First-principles data

Calculations on HgZn3Se2Te2 (Pmm2) (+1.5% uniaxial strain along [100]) with PBEsol+D3(BJ) yield a m_e* of 0.04 m_e.
Calculations on Al2PAs (P3m1) (+1.2% shear strain between [0001] and [1-100]) with PBEsol+D3(BJ)-ATM (remark: doubtful) yield a m_e* of 0.35 m_e.
Calculations on ordered ScGa0.5Al0.5O3 (P-6m2) (ε = +1.6% along [0001], all other strain components zero) with DFT (PBEsol) yield a m_e* of 0.54 m_e.
In the lab, ZnS (phase not stated) shows an electron mass of 0.28 m_e (300 K). With DFT (PBE), we obtain for ZnS (R3m) a m_e* of 0.17 m_e.
With vdW-DF2, we obtain for AgH4AsO4 (P2/m) a m_e* of 0.69 m_e.
Calculations on AlBN2 (Pmm2) (at a pressure of 3 GPa) with DFT (r2SCAN) yield a m_e* of 0.49 m_e.
Calculations on ordered AlP0.25As0.5Sb0.25 (Pm) (+0.8% [001] uniaxial strain) with DFT (LDA) (remark: doubtful) yield a m_e* of 0.25 m_e.
Measurements on SiO2 (amorphous) find an electron mass of 0.5 m_e (film, tunnelling effective mass, thermally grown thin oxide, Fowler-Nordheim tunnelling). Calculations on orthorhombic tridymite (SiO2) (C2221) with revPBE yield a m_e* of 0.55 m_e.
With GLLB-SC, we obtain for SnGeSi10 (Cm) (under biaxial strain of -2% in the (100) plane) (remark: doubtful) a m_e* of 0.32 m_e.
With DFT (r2SCAN), we obtain for Li2SrSnS4 (I-42m) (at a pressure of 2 GPa) a m_e* of 0.72 m_e.
Calculations on AgLiS (Cmcm) with DFT (LDA) yield a m_e* of 0.34 m_e.
With mBJ, we obtain for TiGeSiO6 (P2) (remark: doubtful) a m_e* of 5.59 m_e.
With PBE+D3, we obtain for ordered Li4Si0.5Ge0.5O4 (Amm2) a m_e* of 0.64 m_e.
Calculations on MgGe2ZrO5 (P3m1) (under biaxial strain of +1.5% in the (0001) plane, other dimensions fixed) with r2SCAN+rVV10 (remark: doubtful) yield a m_e* of 0.76 m_e.
Calculations on LiAgAu2Br8 (P-1) with DFT (r2SCAN) yield a m_e* of 0.85 m_e.
Calculations on AlInGa4As6 (Cm) (under biaxial strain of +1.2% in the (001) plane) with DFT (PBEsol) yield a m_e* of 0.02 m_e.
With r2SCAN+rVV10, we obtain for BaSn3O4 (Cm) a m_e* of 0.54 m_e.
Calculations on MgSc2Se4 spinel with rVV10 yield a m_e* of 0.43 m_e.
Measurements on unstrained SiC (4H, P63mc) find an electron mass of 0.36 m_e (300 K). Calculations on 4H-SiC (under biaxial strain of -3.6% in the (0001) plane) with DFT (r2SCAN) yield a m_e* of 0.34 m_e.
With DFT (r2SCAN), we obtain for HgHF (F-43m) a m_e* of 0.26 m_e.
As measured, unstrained GaP (F-43m) has an electron mass of 0.35 m_e (298 K). With TASK, we obtain for 2H-GaP (+1.5% [1-100] uniaxial strain) (remark: doubtful) a m_e* of 0.32 m_e.
With GLLB-SC, we obtain for Ga3PAsSb (Imm2) (ε = +2.4% along [001], all other strain components zero) a m_e* of 0.04 m_e.
With PBE+D3(BJ), we obtain for CdBeH2F2 (Cmmm) (remark: doubtful) a m_e* of 0.38 m_e.
Calculations on CdInGaTe4 (P222) with r2SCAN+rVV10 yield a m_e* of 0.14 m_e.
With DFT (PBEsol), we obtain for InGa2Al2N5 (Cm) (+2.4% uniaxial strain along [001], other dimensions held) a m_e* of 0.19 m_e.
With rev-vdW-DF2, we obtain for PbZnS2 (P-6m2) (remark: doubtful) a m_e* of 0.23 m_e.
Calculations on cubic perovskite PbSnO3 with DFT (PBE) yield a m_e* of 0.23 m_e.
Calculations on Li2TaSbO6 (P4/m) with MS2 yield a m_e* of 0.37 m_e.
With DFT (PBE), we obtain for ordered W0.5Mo0.5Se1.5Te0.5 (Imm2) (remark: doubtful) a m_e* of 0.49 m_e.
With LDA (VWN), we obtain for a two-dimensional structure of InSe a m_e* of 0.30 m_e.
With DFT (PBEsol), we obtain for LiScAs2O7 (C2) a m_e* of 0.57 m_e.
With DFT (r2SCAN), we obtain for a two-dimensional structure of Sc2Se2Te a m_e* of 0.80 m_e.